LDA run on LiCaCoH₆ (F4̄3m, No. 216), biaxially strained by -2% in the (110) plane finished: energy difference ΔE with respect to the unstrained lattice = 2.503 meV/atom, average in-plane normal stress (+ tensile, − compressive) = -2.332 GPa
r2SCAN run on CsPbInCl₆ (P312, No. 149), -1.6% uniaxial deformation along [112̄0] finished: energy difference ΔE with respect to the unstrained lattice = 0.209 meV/atom, uniaxial tensile stress (negative in compression) = -0.108 GPa
SCAN+rVV10 run on FrLuSe₂ (R3̄m, No. 166), ε_biax = +1.6% in the (101̄0) plane, all other strains zero finished: energy difference ΔE with respect to the unstrained lattice = 4.851 meV/atom, average in-plane normal stress (+ tensile, − compressive) = 1.548 GPa
PBEsol run on Y2ScInN4 (Cmmm), -2% uniaxial strain along [010] finished: energy difference ΔE with respect to the unstrained lattice = 4.328 meV/atom, uniaxial tensile stress (negative in compression) = -5.272 GPa